RbVN$_{2}$ (I$\bar{4}$2d) was studied in hybrid DFT (HSE06), where its formation energy equals -0.84 eV/atom.
Within DFT (r2SCAN), Hf$_{\mathrm{Au}}$ in purple gold (AuAl$_{2}$) (12.5% Hf-doped) is found to have a mean distance from the doped site to its 8 nearest neighbours of 2.812 Å and a change in volume per atom of 2.287 %.
Within PET-OMat-S (machine-learned potential), ordered Ta$_{0.25}$Nb$_{0.75}$Pt$_{3}$ (Fmm2) is found to have a volume of 15.9 Å³/atom.
Within hybrid DFT (HSE06), Sb$_{\mathrm{Ni}}$ (site 1 of 2) in SrNi$_{4}$O$_{8}$ (R$\bar{3}$m) (1 out of 8) is found to have a net spin moment of the cell of 5 μB and a largest spin moment on one atom of 1.729 μB.
Within DFT (PBEsol), Fr$_{6}$Rb$_{2}$Cu$_{5}$Ag$_{3}$ (Fmmm) is found to have a transverse speed of sound in a polycrystal of 1.030 km/s and an elastic Debye temperature of 101.7 K.
CaCu$_{2}$GaGe (Imm2) was studied in r2SCAN+SOC, where its density of states within about 0.4 eV of the Fermi level equals 0.353 states/eV per atom.
Within DFT (r2SCAN), Sc$_{8}$CoAu$_{5}$Cu$_{2}$ (I4/mmm) (remark: doubtful: it includes the strain energy of another functional's geometry) is found to have a formation energy of -0.65 eV/atom.
the (10$\bar{1}$0) NbCoP surface (P$\bar{6}$2m) (slab thickness = 10.4 Å) was studied in hybrid DFT (HSE06), where its work function equals 3.74 eV.